Calculated properties

compound & symmetry & system & functional & remark & result \\
\hline
N-doped tetragonal PbTiO$_3$ (N on the O site at a head-to-tail 90° (101) domain wall) & - & charge state -1, defect at fractional coordinates (0.5, 0, 0.5) of the nonpolar parent cell, one defect per 89 Å² of domain wall & r2SCAN+rVV10 & - & distance from N to its nearest bonded neighbour at the lowest-energy domain-wall site 1.93 Å; Bader charge on N at the lowest-energy domain-wall site -1.50 e; distance from N to its nearest bonded neighbor in the preferred domain 1.93 Å; Bader charge on N in the energetically favoured domain -1.50 e \\
O-substituted AlN (P63mc, N-site dopant fraction 2.78%, dopant concentration 1.3×10²¹ cm⁻³) & - & neutral dopants on a regular lattice, r2SCAN cell of the dopant-free crystal, SOC off & r2SCAN & the same calculation in HSE06 missed its lab check & calculated E$_g$(doped) − E$_g$(undoped), taken between host-like band edges -0.218 eV \\
Si–O bond scission by H$_2$F$_3$⁻(aq) in the As-doped oxide cluster model Si(OH)$_3$-OAs(OH)$_2$ & - & 3 additional explicit H₂O, etchant at 1 mol L⁻¹, associative reaction path & B3LYP-D4/C-PCM & this method missed its lab check & Gibbs free energy increase at 25 °C between the two points that define the ωB97M-V barrier 51.3 kJ/mol \\
NH$_2$/NH-terminated β-Si$_3$N$_4$(10$\bar{1}$0) with 4.5 NH$_2$ nm⁻² and 4.5 NH nm⁻² & - & C atom (bonded to 3 H and Ga; C-Ga 1.99 Å) of intact adsorbed GaMe3, areal coverage of 0.76 per square nanometer & r2SCAN+rVV10 & - & carbon–hydrogen bond length 1.09 Å; height z (z = 0 at the top heavy atom of the adsorbate-free surface) 3.0 Å \\
one Cl$_2$ molecule on freestanding h-BN monolayer with a 13-atom hole formed by removing the three rings about one B, its 9 dangling-bond rim atoms each capped by one H & - & at its physisorption site & r2SCAN+rVV10 & - & maximum displacement magnitude u$_{max}$ among sheet atoms 0.08 Å; total magnetization 0.00 μB \\
clean cobalt (0001) surface & - & ordered monolayer of the phosphonic acid C7H9O3P (R-PO(OH)2 → RPO3H* + ½ H2, R = benzyl), Γ = 3.81 molecules nm⁻², 2/cell & rev-vdW-DF2 & this kind of calculation missed its lab check; such tilts were far too large & tail tilt ⟨θ⟩ from the surface normal 47.5 ° \\
a-InGaZnO (In:Ga:Zn = 10:1:1) & - & In atom (bonded to 6 O; 4.00 Å from the defect) at an O vacancy with one H 3.3 Å away (charge -1; as H on metal; the missing O was bonded to 2 Ga and 1 Zn; the metals nearest to the vacant site are Ga at 1.6 Å, In at 2.0 Å, Ga at 2.2 Å, Zn at 3.3 Å and In at 3.7 Å) & LAK on r2SCAN geometries & such values missed their lab check, which had only other elements; a learned potential made the glass; it may ionize in a larger cell; metals trap two of the electrons, and in HSE06 such forms are almost never as stable as charge +1; includes a lasting rearrangement of the glass & ¹¹⁵In quadrupole coupling C_Q (eQV_zz/h) -107 MHz \\
orthorhombic Hf0.5Zr0.5O2 between W(001) electrodes with 6.0 more O per nm² & - & added N atom (bonded to 2 W at 1.94 to 2.08 Å and 1 Hf at 2.14 Å; 1.3 Å outside the electrode's outer plane that the polarization points away from) at N on O's site (1.3 Å outside the electrode's outer plane that the polarization points away from) in a stack & PBEsol ΔSCF on r2SCAN geometries & atoms' shifts narrowly missed their lab check; one small model of the interface; the stack has a lower, rebuilt form; the oxide's binding energies are probably too high & N 1s BE (vs. E$_F$, calibrated to one measured line) 396.40 eV \\
heavily magnesium-doped 4H-SiC (P6_3mc) with 1.56% carbon-site substitution (7.6×10²⁰ cm⁻³) & - & neutral dopants in a periodic supercell, hexagonal site with 4 Si neighbours, lattice fixed at the undoped host's r2SCAN values, site symmetry m, without spin-orbit coupling & HSE06 on r2SCAN geometries & not checked against measurements; another form is close in energy, and other methods may prefer it & Mg share of the CB edge 1.0 %; minority-spin CBM minus majority-spin CBM 0.052 eV \\
rhombohedral Bi2Se3 & R-3m & vanadium (V, which isn't a vacancy) on Bi's site & r2SCAN+rVV10 & - & r$_{min}$(V–Se), charge state q = +1 2.49 Å; V off-site displacement, q = +1 0.18 Å; r$_{min}$(V–Se), charge state q = 0 2.59 Å; V off-site displacement, q = 0 0.28 Å; r$_{min}$(V–Se), charge state q = -1 2.67 Å; V off-site displacement, q = -1 0.24 Å \\
InAlP2 & P-4m2 & Mo on Al's site & r2SCAN with HSE06 band edges & - & ZPL (h⁺ capture at q = 0) 1.24 eV; reorganization energy for hole capture by the q = 0 defect 0.10 eV; 300 K emission peak width (FWHM) for capture of a VBM hole by the 0 charge state 0.17 eV \\
the reaction Ti(N(CH3)2)2Cl2* → Ti(CH3NCH2)(N(CH3)2)Cl2* + H* on Si-terminated C54-TiSi2(111) precovered with 3.7 N(CH3)2 per nm² & - & 1.36 nm² cell & r2SCAN+rVV10//rev-vdW-DF2 & the same calculation in rev-vdW-DF2 missed its lab check on clean surfaces' barriers; it binds differently on the clean surface & E$_{TS}$(covered) − E$_{TS}$(clean), both relative to the gas phase 1.63 eV \\
hafnon (HfSiO$_4$) & - & Ti$_\text{Hf}$-H$_\text{i}$ associate, global-minimum configuration found for each charge state & r2SCAN & the pair may not be bound; the supercell may bias an open shell's anisotropy; not checked against measurements & change in formation energy per unit tensile biaxial strain in the (001) plane for charge state -2 with the Fermi level at the valence band maximum 34 meV/%; rate of change of the formation energy with uniaxial-stress tensile strain along [100], q = -2, Fermi energy at the valence band edge, lowest value over orientations -9 meV/%; formation energy change per unit tensile strain under [100] uniaxial stress, highest value over orientations, q = -2, E$_F$ at the valence band maximum 41 meV/% \\
the aqueous cleavage of the Ge-N bond of GeF3-NH2 (a cluster model of the oxidised surface of a nitride of Ge) by F⁻ & - & 3 further explicit waters, etchant at 1 mol/L, associative path & ωB97M-V/SMD//B3LYP-D4 & this method missed its lab check & relative Gibbs energy of the pre-reactive complex (25 °C, separated reactants as zero) 26.7 kJ/mol; relative Gibbs energy of intermediate 1 (adduct, 25 °C, separated reactants = 0) -11.9 kJ/mol; Gibbs free energy of TS2 (2 H transfers) relative to the separated reactants at 25 °C 6.2 kJ/mol; Gibbs free energy of the second intermediate (adduct) relative to the separated reactants at 25 °C -33.8 kJ/mol; relative free energy of TS3 (2 H transfers, 25 °C, isolated reactants = 0) -22.3 kJ/mol; Gibbs energy ΔG at 25 °C of the third intermediate (an adduct) referenced to infinitely separated reactants -46.0 kJ/mol \\
bare (001) surface of monoclinic HfO$_2$ & - & etch step SF4(g) → F (on 1 Hf) + F (on 2 Hf) + SF2 (on 1 O), with the surface's Hf-O parted (SF4 breaking its S-F bond), cell area 1.06 nm² & rev-vdW-DF2//r2SCAN+rVV10 & not checked against measurements; the surface is metastable, as it has a lower form & energy change from the separated reactants to the product -4.42 eV \\
hydroxylated wz-ZnO(0001) (5.6 μ-OH nm⁻²) & - & Si atom (bonded to 2 H and 2 I, and to O of the surface) of intact adsorbed SiH2I2, areal coverage of 0.92 per square nanometer & HSE06 ΔSCF on r2SCAN+rVV10 geometries & not checked against measurements; the slab has an unscreened polarization field; at best metastable, as a reacted form is lower; a bond of the surface opens & Si 2p3/2 binding energy minus that of Si coordinated by 2 H and 2 I in gas-phase SiH$_2$I$_2$ -3.25 eV \\
reaction Al(C2H5)(hfac)* → Al(hfac)* + C2H5* on Al/Cu-terminated η2-CuAl(001) (axes b < c < a) & - & hfac: hexafluoroacetylacetonate & RPBE//rev-vdW-DF2 & - & E$_a$ from the adsorbed reactant 1.72 eV \\
bond-breaking step N$_2$H$_4$* → NH$_2$NH* + hydrogen adatom on ruthenium (0001) with a preadsorbed CH$_3$ density of 5.9 nm⁻² & - & A = 1.02 nm² & harmonic transition-state theory on RPBE//rev-vdW-DF2 & any barrier to entering the layer is left out & common logarithm of the reaction probability per surface collision from the gas phase at 300 °C, layer blocking not included -7.7 \\
a-InGaZnO (In:Ga:Zn = 4:1:1) & - & O atom (neighbours In at 2.09 Å (which has 4 O), In at 2.14 Å (5 O), In at 2.19 Å (5 O), In at 2.29 Å (6 O); 2.28 Å from the defect) at an O vacancy (charge +2; the missing O was bonded to 4 In; nearest metals In at 2.2 Å, In at 2.4 Å, In at 2.5 Å, In at 2.7 Å and In at 3.6 Å) & LAK with a full core hole on r2SCAN geometries & such values missed their lab check; a learned potential made the glass & chemical shift of the O K absorption edge onset vs. the same atom with the defect absent -0.02 eV; shift in the center of gravity of the O K-edge absorption relative to the same atom without the defect -0.04 eV \\
CHCHNH* → CHCHN* + H* on the Ni/Si-terminated NiSi(010) surface (lattice parameters b < a < c) & - & - & r2SCAN+rVV10//rev-vdW-DF2 & not checked against measurements & reaction energy for separately adsorbed reactants and products 0.18 eV \\
reaction of WO$_2$Cl$_2$ with HBr to form WO$_2$BrCl and HCl in the gas phase & - & - & ωB97X-D3(BJ) & - & entropy of activation at 298 K and 1 bar (singlet pathway, from separated reactants) -148.0 J/(mol K); ZPVE term in the enthalpy barrier for the singlet channel with respect to infinitely separated reactants -2.3 kJ/mol \\
N_O point defect close to the interface of amorphous HfO$_2$ on amorphous In$_3$GaZn$_2$O$_8$ & - & site in the amorphous In$_3$GaZn$_2$O$_8$ film, 0.5 Å off interface 1, bonds to 1 gallium, 1 hafnium and 1 zinc & HSE06 & one site in one model & net spin magnetic moment in charge state +5 0.00 μB; d$_{min}$ of the N atom (bond to O, q = +5) 1.229 Å; atomic charge of N in the intrinsic atomic orbital basis, charge state +5 0.32 e \\
non-crystalline Ga-Zn oxide of metal composition Ga:Zn = 1:5 & - & O atom (neighbours Ga at 1.85 Å (which has 3 O), Zn at 1.97 Å (4 O), Zn at 2.02 Å (4 O), Zn at 2.26 Å (5 O); 2.92 Å from the defect) at an O vacancy with one H 3.4 Å away (charge 0; as H on metal; the missing O was bonded to 1 Ga and 3 Zn; the metals nearest to the vacant site are Ga at 1.6 Å, Zn at 1.9 Å, Zn at 2.4 Å, Zn at 2.5 Å and Zn at 3.3 Å) & HSE06 on r2SCAN geometries & a learned potential made the glass; the structure isn't a minimum in HSE06; this form is never the stable one in HSE06 & site-projected s spin magnetisation (PAW sphere) 0.004 electrons; l = 1 projected spin population in the atom's PAW augmentation sphere 0.073 electrons \\
an O vacancy near the interface of SiO2 on the polar faces of Al0.25Ga0.75N & - & 1.1 Å into the amorphous SiO2 from interface 2, the N face, (000-1), of Al0.25Ga0.75N against SiO2, total charge +1, reaction: Si-H-Si → Si-Si + H on a nearby anion & HSE06 & one path at one site in one model; not checked against measurements & energy barrier from the initial state to the transition state 2.73 eV; reverse activation energy 1.58 eV; energy change of the reaction (products minus reactants) 1.15 eV \\